Simulation summary

When pseudomorphic Co on Ir(110) is calculated with r²SCAN+rVV10, the biaxial misfit strain relative to fcc (110) at equal atomic volume (tensile positive) is 10.2 %. When pseudomorphic Cu on Au(111) is calculated with r²SCAN+rVV10, the ε∥ vs. own fcc (111) (+ tensile, − compressive) is 15.2 %. When Ag grown pseudomorphically on Ir(110) is calculated with r²SCAN+rVV10, the ε∥ vs. own fcc (110) (+ tensile, − compressive) is -6.0 %. When Co grown pseudomorphically on Re(0001) is calculated with r²SCAN+rVV10, the lattice misfit of the film to the substrate, relative to the film's own hcp (0001) (positive = film under tensile strain) is 11.7 %. We ran r²SCAN+rVV10 on epitaxial Rh lattice-matched in-plane to TiN(111), with a full layer of O at the positions of the next N atoms and found that its ε∥ vs. own fcc (111) (+ tensile, − compressive) is 11.5 %. We ran r²SCAN+rVV10 on pseudomorphic Fe on W(100) and found that its film strain from lattice mismatch, own BCC (100) reference (+ = tensile, − = compressive) is 10.7 %. We ran r²SCAN+rVV10 on W grown pseudomorphically on Nb(100) and found that its film strain from lattice mismatch, own BCC (100) reference (+ = tensile, − = compressive) is 4.2 %. When Ni grown pseudomorphically on Pd(111) is calculated with r²SCAN+rVV10, the ε∥ vs. own fcc (111) (+ tensile, − compressive) is 12.2 %. We ran r²SCAN+rVV10 on Pt grown pseudomorphically on Ta(100) and found that its ε∥ vs. own fcc (100) (+ tensile, − compressive) is 18.7 % and its in-plane misfit strain with respect to bcc (100) of the same atomic volume (positive in tension) is 5.7 %. We ran r²SCAN+rVV10 on Os grown pseudomorphically on Cu(100) and found that its biaxial misfit strain relative to fcc (100) at equal atomic volume (tensile positive) is -6.7 %. We ran r²SCAN+rVV10 on Ir grown pseudomorphically on Cu(111) and found that its ε∥ vs. own fcc (111) (+ tensile, − compressive) is -7.1 %. When pseudomorphic Ag on Zr(0001) is calculated with r²SCAN+rVV10, the ε∥ vs. own fcc (111) (+ tensile, − compressive) is 12.2 %. We ran r²SCAN+rVV10 on Co grown pseudomorphically on Mo(100) and found that its in-plane misfit strain with respect to bcc (100) of the same atomic volume (positive in tension) is 13.8 %. We ran r²SCAN+rVV10 on a coherent epitaxial Au layer on clean TaC(100) and found that its ε∥ vs. own fcc (100) (+ tensile, − compressive) is 8.6 % and its in-plane misfit strain with respect to bcc (100) of the same atomic volume (positive in tension) is -3.2 %. When a pseudomorphic Rh film on the bare W-terminated WC(0001) surface is calculated with r²SCAN+rVV10, the ε∥ vs. own fcc (111) (+ tensile, − compressive) is 8.5 %. We ran r²SCAN+rVV10 on pseudomorphic Mo on bare c-TaN(100) and found that its film strain from lattice mismatch, own BCC (100) reference (+ = tensile, − = compressive) is -1.3 %. When Au grown pseudomorphically on Ag(111) is calculated with r²SCAN+rVV10, the ε∥ vs. own fcc (111) (+ tensile, − compressive) is -0.6 %. We ran r²SCAN+rVV10 on an iron film strained to the in-plane lattice constant of fcc Co(110) and found that its biaxial misfit strain relative to fcc (110) at equal atomic volume (tensile positive) is -2.6 %. We ran r²SCAN+rVV10 on V grown pseudomorphically on Al(110) and found that its biaxial misfit strain relative to fcc (110) at equal atomic volume (tensile positive) is 6.4 %. When V grown pseudomorphically on Ni(110) is calculated with r²SCAN+rVV10, the biaxial misfit strain relative to fcc (110) at equal atomic volume (tensile positive) is -7.5 %. When pseudomorphic Rh on Cu(100) is calculated with r²SCAN+rVV10, the ε∥ vs. own fcc (100) (+ tensile, − compressive) is -6.0 %. When pseudomorphic Mg on monolayer WSe2 is calculated with r²SCAN+rVV10, the lattice misfit of the film to the substrate, relative to the film's own hcp (0001) (positive = film under tensile strain) is 3.9 %. When pseudomorphic Ru on bare c-TaN(100) is calculated with r²SCAN+rVV10, the in-plane misfit strain with respect to bcc (100) of the same atomic volume (positive in tension) is 3.7 %. When Ti grown pseudomorphically on Al(110) is calculated with r²SCAN+rVV10, the biaxial misfit strain relative to fcc (110) at equal atomic volume (tensile positive) is -2.6 %. We ran r²SCAN+rVV10 on Mo grown pseudomorphically on W(100) and found that its film strain from lattice mismatch, own BCC (100) reference (+ = tensile, − = compressive) is 0.6 %. We ran r²SCAN+rVV10 on pseudomorphic Fe on Rh(110) and found that its biaxial misfit strain relative to fcc (110) at equal atomic volume (tensile positive) is 5.3 %. We ran r²SCAN+rVV10 on pseudomorphic Rh on monolayer h-BN and found that its ε∥ vs. own fcc (111) (+ tensile, − compressive) is -6.7 %. When Rh grown pseudomorphically on Ti(0001) is calculated with r²SCAN+rVV10, the ε∥ vs. own fcc (111) (+ tensile, − compressive) is 9.3 %. When a coherent epitaxial Cu layer on clean ZrN(100) is calculated with r²SCAN+rVV10, the ε∥ vs. own fcc (100) (+ tensile, − compressive) is 28.5 % and the in-plane misfit strain with respect to bcc (100) of the same atomic volume (positive in tension) is 14.5 %. When V grown pseudomorphically on Mo(100) is calculated with r²SCAN+rVV10, the film strain from lattice mismatch, own BCC (100) reference (+ = tensile, − = compressive) is 5.7 %. When Ru grown pseudomorphically on Ta(100) is calculated with r²SCAN+rVV10, the in-plane misfit strain with respect to bcc (100) of the same atomic volume (positive in tension) is 10.1 %. We ran r²SCAN+rVV10 on pseudomorphic Rh on Ir(111) and found that its ε∥ vs. own fcc (111) (+ tensile, − compressive) is 1.2 %.